compound & case & method & remark & isotropic ¹⁷O hyperfine constant A_iso [MHz] & ¹⁷O dipolar hyperfine coupling T (A∥ = a_iso + 2T) [MHz] & CQ(¹⁷O) [MHz] & net spin within the atom's Voronoi cell [electrons] \\
\hline
low quartz (SiO2) & Y_Si center, charge +1, spin 1, about C1 symmetry, nucleus: O with 1 Si at 1.59 Å and 1 Y at 2.06 Å, 2.59 Å from the atom with the most spin & PBEsol on HSE06 geometries & a lower, rearranged state exists & -22.7 & -9.84 & -2.82 & 0.133 \\